DFT-r2SCAN run on MgO₆RhSr₂(100) slab (I4/m, #87), d_slab = 5.5 Å (remark: not the ground state) finished: electron affinity χ = 5.5 eV
r²SCAN+SOC run on SnSi3CGe3 (Pm), P substituting for Ge (site 3 of 6), 1 in 12 finished: DOS within ~0.4 eV of E_F = 0.099 states/eV per atom